With r2SCAN, against HSE06's band edges, we obtain for Ga on Si's site in Ca3Si2O7 [P21/c] a defect luminescence band maximum of 2.93 eV and a classical capture barrier of 1.60 eV.
With r2SCAN+rVV10, we obtain for BaPb15Se16 [Im-3m] a theoretical density of 7.96 g/cc, a formation energy with respect to competing phases of 6 meV atom⁻¹ and a cohesive energy of the solid of 3.65 eV/atom.
Calculations on Zr₃TiMo₈O₃₂ [C2] with r2SCANh yield a theoretical band gap E_g of 3.91 eV.
With r2SCAN+rVV10, we obtain for SmCrO₄Cl [C2/m] (remark: 4f moments left out) a magnetic moment per atom of 0.00 μ_B/atom.